Crystal; Symmetry; Case; Functional; Remark; Result
disilicon dinitride oxide; Cmc2_1; oxygen–silicon divacancy (V_O–V_Si), charge -1, spin 1/2, about C1 symmetry, nucleus: N with 2 Si at 1.63 Å, 2.98 Å from the atom with the most spin; r²SCAN on HSE06 geometries; -; "¹⁴N quadrupole coupling constant e²qQ/h -1.28 MHz; spin density integrated over the atom's Voronoi cell 0.084 electrons"
baddeleyite-type hafnium oxide; -; H-N pair (H_i–N_i), charge +1, spin 1/2, about C1 symmetry, nucleus: N with 1 H at 1.05 Å, 1 O at 1.35 Å and 4 Hf at 2.18 to 2.83 Å, part of the defect and with the most spin; HSE06; "this charge is never the stable one; the sign means little, as η is near 1"; "¹⁴N quadrupole coupling constant e²qQ/h -4.81 MHz; EFG asymmetry parameter η 0.98"
beta-silicon nitride; P6_3/m; O-O pair (O_N–O_i), charge 0, spin 1/2, on the N site with 3 Si at a mean 1.73 Å, about Cs symmetry, nucleus: N with 3 Si at 1.77 Å, 2.22 Å from the atom with the most spin; r²SCAN on HSE06 geometries; -; "¹⁴N quadrupole coupling constant e²qQ/h -0.51 MHz; spin density integrated over the atom's Voronoi cell 0.294 electrons"
aluminum nitride; -; vacancy-H pair (V_N–H_i), charge +1, spin 1/2, about C1 symmetry, nucleus: N with 4 Al at 1.85 to 1.90 Å, 1.85 Å from the atom with the most spin, mean of 2 alike; HSE06; "this charge is never the stable one; the sign means little, as η is near 1"; "¹⁴N quadrupole coupling constant e²qQ/h 0.15 MHz; EFG asymmetry parameter η 1"
gallium nitride; -; Ni interstitial defect, charge +2, spin 1, about C3v symmetry, nucleus: N with 4 Ga at 1.99 to 2.01 Å and 1 Ni at 2.32 Å, 2.32 Å from the atom with the most spin, mean of 3 alike; r²SCAN on HSE06 geometries; -; "¹⁴N quadrupole coupling constant e²qQ/h -0.81 MHz; spin density integrated over the atom's Voronoi cell 0.078 electrons"
IGZO; P2/m; Al-N pair (Al_Zn–N_O), Ga and Zn ordered in rows, charge +1, spin 1/2, on the O site with 2 Ga and 2 Zn at a mean 2.03 Å, about Cs symmetry, nucleus: N with 1 Al at 1.91 Å and 2 Ga at 1.96 to 1.97 Å, part of the defect and with the most spin; r²SCAN on HSE06 geometries; -; "¹⁴N quadrupole coupling constant e²qQ/h 4.25 MHz; spin density integrated over the atom's Voronoi cell 0.818 electrons"
h-boron nitride; P6_3/mmc; B-site vacancy, at the measured lattice, charge -2, spin 1/2, about Cs symmetry, nucleus: N with 2 B at 1.39 to 1.40 Å, with the most spin, mean of 2 alike; HSE06; the sign means little, as η is near 1; "¹⁴N quadrupole coupling constant e²qQ/h -0.80 MHz; EFG asymmetry parameter η 0.97"
gallium arsenide; -; N-vacancy pair (N_As–V_Ga), charge -2, spin 1/2, about C1 symmetry, nucleus: N with 3 Ga at 1.92 Å, part of the defect, 4.27 Å from the atom with the most spin; r²SCAN on HSE06 geometries; -; "¹⁴N quadrupole coupling constant e²qQ/h -3.49 MHz; spin density integrated over the atom's Voronoi cell 0.004 electrons"
HZO; Pc; N replacing O, polar orthorhombic phase, Hf and Zr in alternate (001) planes, charge 0, spin 1/2, on the O site with 2 Hf and 1 Zr at a mean 2.11 Å, about C1 symmetry, nucleus: N with 2 Hf at 2.10 to 2.18 Å and 1 Zr at 2.20 Å, part of the defect and with the most spin; r²SCAN on HSE06 geometries; this charge is never the stable one; "¹⁴N quadrupole coupling constant e²qQ/h 5.93 MHz; spin density integrated over the atom's Voronoi cell 0.823 electrons"
baddeleyite (zirconia); -; N replacing O, charge 0, spin 1/2, on the O site with 3 Zr at a mean 2.09 Å, about C1 symmetry, nucleus: N with 3 Zr at 2.12 to 2.20 Å, part of the defect and with the most spin; r²SCAN on HSE06 geometries; this charge is never the stable one; "¹⁴N quadrupole coupling constant e²qQ/h 6.46 MHz; spin density integrated over the atom's Voronoi cell 0.828 electrons"
sapphire (alumina); -; N-N pair (N_O–N_O), charge -1, spin 1/2, about C1 symmetry, nucleus: N with 4 Al at 1.87 to 1.99 Å, part of the defect and with the most spin; r²SCAN on HSE06 geometries; -; "¹⁴N quadrupole coupling constant e²qQ/h 4.35 MHz; spin density integrated over the atom's Voronoi cell 0.604 electrons"
α-quartz SiO2; P3221; N on O's site next to N on O's site, charge -1, spin 1/2, about C1 symmetry, nucleus: N with 2 Si at 1.63 to 1.64 Å, part of the defect, 2.68 Å from the atom with the most spin; r²SCAN on HSE06 geometries; HSE06, which gave the structure, may spread the hole too far; "¹⁴N quadrupole coupling constant e²qQ/h -2.41 MHz; spin density integrated over the atom's Voronoi cell 0.371 electrons"